Formula	Space group	Functional	Refractive index in the long-wavelength limit	High-frequency relative permittivity	Real refractive index (589 nm)	Direct absorption onset at α = 1 μm⁻¹ [eV]	Calculated optical absorption onset relative to E_g [eV]	Direct absorption onset at α = 10 μm⁻¹ [eV]
In1 Mo4 S8	#216	r2SCAN shifted to the HSE06 gap	3.36	11.3	3.71	0.94	0.00	1.22